First-principles data

[SG4] Hf3NbAl8 [R3m], neutral Nb-on-Al antisite (site 2 of 4), 48-atom cell, from the pure elements (remark: doubtful: it includes the strain energy of another functional's geometry): E_form = 0.51 eV
[hybrid DFT (HSE06)] MgCoNi2C [P4/mmm], neutral Ni vacancy, 30-atom cell, from the pure elements (remark: doubtful: it includes the strain energy of another functional's geometry): E_form = 0.83 eV